- ordered In0.125Ga0.875N (Cm): r2SCAN second-order elastic constant C46 0.8 GPa
- Mg2CuAl (P4mm): r2SCAN resistivity–mean free path product along the worst axis 9.47 ×10⁻¹⁶ Ω m²
- SbF3 (antimony trifluoride) (R-3): r²SCAN+rVV10 shifted to the HSE06 gap n_o(589 nm) 1.59, refractive index for 589 nm light polarised parallel to the c-axis 1.53; vs observed: SbF3 (Ama2): refractive index = 1.62 (at 589 nm, middle principal value), refractive index = 1.667 (at 589 nm, greatest principal value)
- NiV9O15 (P-1): r²SCAN+U second-order elastic constant C44 84.2 GPa, second-order elastic constant C55 86.8 GPa, second-order elastic constant C66 90.8 GPa, second-order elastic constant C14 -2.9 GPa, second-order elastic constant C15 -3.6 GPa, second-order elastic constant C16 -3.6 GPa
- Y6CP2Te3 (C2/m): r2SCAN spectral width of the hyperbolic regime 0.37 eV, mean interband ε″ (800–2500 nm) 0.79
- KSrCrBr6 (P-31c): r²SCAN+U+rVV10 ⟨V_Bader⟩(K) 21.9 Å3, ⟨V_Bader⟩(Sr) 19.9 Å3, ⟨V_Bader⟩(Cr) 10.3 Å3, ⟨V_Bader⟩(Br) 40.7 Å3
- Er3Cu4Sn4 (C2/m): r2SCAN B_0 93 GPa
- MgPt7In2P2 (I4/mmm): r2SCAN Drude plasma energy ħΩ_p 3.89 eV, root mean square (RMS) electron velocity on the Fermi surface 5.46 ×10⁵ m/s, figure of merit ρ_0λ 19.4 ×10⁻¹⁶ Ω m², ħω_p,min 3.05 eV, max. plasma freq. 4.25 eV, figure of merit ρλ along the optimal transport axis 16.5 ×10⁻¹⁶ Ω m²
- MoO3 (molybdenum trioxide) (Pc): r2SCAN second-order elastic constant C44 45.7 GPa, second-order elastic constant C55 52.3 GPa, second-order elastic constant C66 12.1 GPa, second-order elastic constant C15 0.5 GPa, second-order elastic constant C25 -1.0 GPa, second-order elastic constant C35 -8.7 GPa
- Rb2TlUCl8 (P2/m): r²SCAN+U shifted to the HSE06 gap static index of refraction (electronic only) 1.72, electronic dielectric constant 2.96, refractive index at 589 nm 1.81, zero-frequency electronic birefringence Δn(0) 0.085, 589 nm birefringence 0.099, photon energy at which the direct absorption coefficient reaches 1 μm⁻¹ 1.47 eV
- BaCuCrS3 (Cmcm): r2SCAN number of electrons in occupied 5p states per Ba atom 6.0, Ba 5p-band center vs. VBM (occupied states) -13.16 eV, number of electrons in occupied 3d states per Cu atom 9.7, Cu 3d-band center vs. VBM (occupied states) -2.29 eV, number of electrons in occupied 3d states per Cr atom 4.7, Cr 3d-band center vs. VBM (occupied states) -2.68 eV
- CsTlAg2F6 (R3): r2SCAN conduction-band effective mass 0.57 m_e